Calculated properties

HfMg₂Pt₄ScSr₂ [No. 21]; HSE06; transverse speed of sound in a polycrystal 1.729 km/s; elastic Debye temperature 204.7 K
LaLuO₈V₂ [No. 119]; PET-MAD-S 1.6+D3(BJ) (machine-learned potential); transverse speed of sound in a polycrystal 2.680 km/s; elastic Debye temperature 374.0 K
Al₃InS₄Se₂ [No. 8]; GGA-PBEsol; transverse speed of sound in a polycrystal 2.271 km/s; elastic Debye temperature 254.7 K
Be₄KLi₂NaP₄ [No. 12]; GGA-PBEsol; transverse speed of sound in a polycrystal 4.394 km/s; elastic Debye temperature 573.3 K
IrNi₃Pt₅ [No. 157]; GGA-PBEsol; transverse speed of sound in a polycrystal 2.423 km/s; elastic Debye temperature 338.6 K
Co₂NiPt [No. 123]; HISS; transverse speed of sound in a polycrystal 2.341 km/s; elastic Debye temperature 330.4 K
Ag₄AlIn₃Mg₂Sr₂ [No. 8]; PET-MAD-S 1.6 (machine-learned potential); transverse speed of sound in a polycrystal 1.867 km/s; elastic Debye temperature 215.3 K
Co₄Ge₃SiY₄ [No. 107]; PET-OMat-S (machine-learned potential); transverse speed of sound in a polycrystal 2.811 km/s; elastic Debye temperature 354.4 K
Al₃Ba₂GaTe₈ [No. 111]; PET-OMAD-S (machine-learned potential); transverse speed of sound in a polycrystal 1.676 km/s; elastic Debye temperature 171.4 K
Mo₄TaW [No. 38]; PET-OMat-S (machine-learned potential); transverse speed of sound in a polycrystal 2.910 km/s; elastic Debye temperature 382.9 K
FeMn₂V₃ [No. 123]; GGA-PBEsol; transverse speed of sound in a polycrystal 3.775 km/s; elastic Debye temperature 558.9 K
Ti3Ta6MoW2 [Immm]; EAM (force field); transverse speed of sound in a polycrystal 2.338 km/s; elastic Debye temperature 301.9 K
Ag₃AuV [No. 63]; SevenNet-0 (machine-learned potential) (remark: not the ground state); transverse speed of sound in a polycrystal 1.621 km/s; elastic Debye temperature 211.9 K
Ba₄Ge₃O₁₂Si [No. 1]; MACE-MPA-0 (machine-learned potential); transverse speed of sound in a polycrystal 2.308 km/s; elastic Debye temperature 294.7 K
Al₂Ga₃InP₆ [No. 156]; GGA-PBEsol; transverse speed of sound in a polycrystal 3.467 km/s; elastic Debye temperature 415.9 K
Cd₃PbSSe₃ [No. 8]; GGA-PBEsol; transverse speed of sound in a polycrystal 1.031 km/s; elastic Debye temperature 113.0 K
BaC₄N₄PbS₄ [No. 5]; GGA-PBEsol; transverse speed of sound in a polycrystal 1.721 km/s; elastic Debye temperature 212.1 K
CoAlGe [P4/nmm]; GGA-PBEsol; transverse speed of sound in a polycrystal 3.358 km/s; elastic Debye temperature 463.6 K
KTlCu2Br4 [I222]; GGA-PBEsol; transverse speed of sound in a polycrystal 1.010 km/s; elastic Debye temperature 109.5 K
CsKSSb₂Se₃ [No. 1]; GGA-PBEsol; transverse speed of sound in a polycrystal 1.195 km/s; elastic Debye temperature 120.7 K
BaCaOsO6 [P3]; GGA-PBEsol; transverse speed of sound in a polycrystal 2.360 km/s; elastic Debye temperature 334.3 K
CoPt₅ [No. 189]; GGA-PBEsol; transverse speed of sound in a polycrystal 1.934 km/s; elastic Debye temperature 266.2 K
Ag₈CuNi [No. 65]; EAM (force field); transverse speed of sound in a polycrystal 1.832 km/s; elastic Debye temperature 242.7 K
Fe₄Ir [No. 87]; GGA-PBEsol; transverse speed of sound in a polycrystal 2.982 km/s; elastic Debye temperature 435.1 K